Simulation summary

PBEsol run on MgZn3Si4N8 in C2 (remark: doubtful: it relaxed to a cell whose proportions differ from the given one's by over 8%) finished: E_form = -1.02 eV per atom
MS1 run on CuAsO2 in P-1, sheet, 1 layer (remark: doubtful: it includes the strain energy of another functional's geometry) finished: E_form = -0.84 eV per atom
r2SCAN-L run on BaRhPdSb2 in #129 (remark: doubtful: it includes the strain energy of another functional's geometry) finished: E_form = -0.79 eV per atom
r2SCAN+rVV10 run on Ni2HfGe2 in I4/mmm finished: E_form = -0.50 eV per atom
r2SCAN run on MnPb2 in I4/mcm (remark: not the ground state; doubtful: it includes the strain energy of another functional's geometry) finished: E_form = 0.11 eV per atom
TM run on HfSTe in #156, two-dimensional crystal, 1-layer (remark: doubtful: it includes the strain energy of another functional's geometry) finished: E_form = -1.21 eV per atom
PET-MAD-S 1.6 (machine-learned potential) run on CdAt2 in #164, two-dimensional crystal, 1-layer (remark: doubtful: it includes the strain energy of another functional's geometry) finished: E_form = -0.70 eV per atom
r2SCAN run on YCuSi in #194 finished: E_form = -0.75 eV per atom
HSE06+D3(BJ) run on Hf2TiSe2Te4 in C2/m (remark: doubtful: it includes the strain energy of another functional's geometry) finished: E_form = -1.06 eV per atom
HSE06 run on Be6NiZn in R-3m (remark: doubtful: it includes the strain energy of another functional's geometry) finished: E_form = -0.06 eV per atom
OFR2 run on CaY2O4 in #227 finished: E_form = -3.46 eV per atom
r2SCAN run on Zr8Pt2InGa5 in I4/mmm finished: E_form = -0.67 eV per atom
PBEsol run on Ti8TaWCo6 in #139 finished: E_form = -0.30 eV per atom
mBEEF run on Mo5Sn in #65 (remark: doubtful: it includes the strain energy of another functional's geometry) finished: E_form = 0.14 eV per atom
vdW-DF run on Ca5Zn4Ga in P4/mmm (remark: doubtful: it includes the strain energy of another functional's geometry) finished: E_form = -0.34 eV per atom
PBEsol run on FeSeS in P213 finished: E_form = -0.57 eV per atom